Computed values

Crystal  Case  Functional  Remark  Result
pristine W(110)  reaction Mo(PhEt)2 → C16H19Mo* + H* (by C-H scission; Mo(PhEt)2 = bis(ethylbenzene)molybdenum) at a full inhibitor layer of acetic acid (bound by AcOH → C2H3O2* + ½ H2; 7.4 per nm²), less one molecule per cell,, 1.48 nm² surface unit cell, gas-phase pressure of 10 Pa  transition-state theory on optB88-vdW//r²SCAN+rVV10  not checked against measurements; an unconfirmed saddle; with estimated vibrations  Arrhenius parameter E_a for the rate constant from the adsorbed state at 250 °C 1.90 eV; common logarithm of the forward reaction rate coefficient (per second, from the adsorbed state) at 250 °C -6.7; decadic logarithm of the reverse reaction rate constant, k in s⁻¹, at 250 °C 8.9; log10 of the reaction probability at 250 °C -18.6
amorphous Si3N4 with 4.3 NH2 and 4.3 NH per 100 Å² of surface  reaction [C5H7O2]* + MoCp2H2 → H* + [C5H7O2]MoH(C5H5)2 (MoCp2H2 = bis(cyclopentadienyl)dihydridomolybdenum) at a full inhibitor layer of acetylacetone (enol) (bound by Hacac + NH2* → C5H7O2* + NH3; 3.4 per nm²), 1.16 nm² surface unit cell, gas-phase pressure of 10 Pa  transition-state theory on rev-vdW-DF2//r²SCAN+rVV10  not checked against measurements; a structure isn't fully relaxed; from a constrained structure, not a true saddle; its edge-sharing tetrahedra may be unusually reactive; one patch of a glass that a learned potential made; the slab has a lower form; with estimated vibrations  Arrhenius parameter E_a for the rate constant from the adsorbed state at 250 °C 6.25 eV; common logarithm of the forward reaction rate coefficient (per second, from the adsorbed state) at 250 °C -48.7; log10 of the reaction probability at 250 °C -61.0
bare TiN(100)  reaction Ru(tmm)(CO)3 → Ru(tmm)(CO)2* + CO* (Ru(tmm)(CO)3 = tricarbonyl(trimethylenemethane)ruthenium) at a full inhibitor layer of aniline (bound by aniline → C6H6N* + ½ H2; 4.5 per nm²), less one molecule per cell,, 1.78 nm² cell, gas at 10 Pa  transition-state theory on optB88-vdW//r²SCAN+rVV10  not checked against measurements; from a constrained structure, not a true saddle; with estimated vibrations  Arrhenius parameter E_a for the rate constant from the adsorbed state at 250 °C 0.84 eV; common logarithm of the forward reaction rate coefficient (per second, from the adsorbed state) at 250 °C 5.0; decadic logarithm of the reverse reaction rate constant, k in s⁻¹, at 250 °C 8.7; log10 of the one-way (forward) rate per site in s⁻¹ at 250 °C, with no reverse reaction -4.6
a-SiO2 (4.1 OH/nm²)  reaction O-H* + Hf(NMe2)4 → O-Hf(NMe2)3* + HNMe2 (Hf(NMe2)4 = tetrakis(dimethylamido)hafnium) at a full inhibitor layer of trimethoxy(phenyl)silane (bound by SiPh(OMe)3 + H* → SiC8H11O2* + CH4O; 2.1 per nm²), less one molecule per cell,, 1.45 nm² surface unit cell, gas-phase pressure of 10 Pa  transition-state theory on optB88-vdW//r²SCAN+rVV10  not checked against measurements; a higher saddle may lie on the way; an unconfirmed saddle; one patch of a glass that a learned potential made; the reference layer relaxed to a lower form; the slab has a lower form; with estimated vibrations  Arrhenius parameter E_a for the rate constant from the adsorbed state at 250 °C 0.18 eV; common logarithm of the forward reaction rate coefficient (per second, from the adsorbed state) at 250 °C 9.1; decadic logarithm of the reverse reaction rate constant, k in s⁻¹, at 250 °C 0.2; log10 of the reaction probability at 250 °C 0.0
a-Al2O3 (7.2 OH/nm²)  reaction O-H* + GaCl3 → O-GaCl2* + HCl at a full inhibitor layer of (dimethylamino)trimethylsilane (bound by SiMe3(NMe2) + H* → SiC3H9* + C2H7N; 2.7 per nm²), 1.11 nm² surface unit cell, gas-phase pressure of 10 Pa  transition-state theory on optB88-vdW//r²SCAN+rVV10  not checked against measurements; one patch of a glass that a learned potential made; the slab has a lower form; with estimated vibrations  Arrhenius parameter E_a for the rate constant from the adsorbed state at 250 °C 1.19 eV; common logarithm of the forward reaction rate coefficient (per second, from the adsorbed state) at 250 °C 1.6; decadic logarithm of the reverse reaction rate constant, k in s⁻¹, at 250 °C 10.0; log10 of the reaction probability at 250 °C -3.9
pristine Cu(111)  reaction [C6H5S]* + Hf(NMe2)4 → NMe2* + [C6H5S]Hf(NMe2)3 (Hf(NMe2)4 = tetrakis(dimethylamido)hafnium) at a full inhibitor layer of benzenethiol (bound by PhSH → C6H5S* + ½ H2; 5.4 per nm²), 1.48 nm² surface unit cell, gas-phase pressure of 10 Pa  transition-state theory on rev-vdW-DF2//r²SCAN+rVV10  not checked against measurements; a lower path may exist; an inhibitor lifts off the surface, over an unknown barrier; from a constrained structure, not a true saddle; with estimated vibrations  Arrhenius parameter E_a for the rate constant from the adsorbed state at 250 °C 10.80 eV; common logarithm of the forward reaction rate coefficient (per second, from the adsorbed state) at 250 °C -94.1; log10 of the reaction probability at 250 °C -108.5
HfO2 (amorphous, bare surface)  reaction [C2H6N]* + MoCl5 → Cl* + [C2H6N]MoCl4* at a full inhibitor layer of (dimethylamino)trimethylsilane (bound by SiMe3(NMe2) → SiC3H9* + C2H6N*; 0.8 per nm²), 1.19 nm² surface unit cell, gas-phase pressure of 10 Pa  transition-state theory on HSE06-D3(BJ)//r²SCAN+rVV10  not checked against measurements; from a constrained structure, not a true saddle; one patch of a glass that a learned potential made; the true top may be higher; with estimated vibrations  Arrhenius parameter E_a for the rate constant from the adsorbed state at 400 °C 2.17 eV; common logarithm of the forward reaction rate coefficient (per second, from the adsorbed state) at 400 °C -3.1; decadic logarithm of the reverse reaction rate constant, k in s⁻¹, at 400 °C -2.9; log10 of the reaction probability at 400 °C 0.0
pristine Mo(110)  reaction Mo(cht)(CO)3 → Mo(cht)(CO)2* + CO* (Mo(cht)(CO)3 = tricarbonyl(cycloheptatriene)molybdenum) at a full inhibitor layer of pyridine (bound by pyridine → C5H4N* + ½ H2; 4.6 per nm²), less one molecule per cell,, 1.54 nm² surface unit cell, gas-phase pressure of 10 Pa  transition-state theory on r²SCAN+rVV10  not checked against measurements; from a constrained structure, not a true saddle; the inhibitors move aside, over an unknown barrier; the top may be a constrained point on the way into the layer; with estimated vibrations  Arrhenius parameter E_a for the rate constant from the adsorbed state at 250 °C 1.29 eV; log10 of the frequency factor for reaction of the adsorbed molecule in s⁻¹ at 250 °C 10.7; common logarithm of the forward reaction rate coefficient (per second, from the adsorbed state) at 250 °C -1.8; log10 of the reaction probability at 250 °C -12.7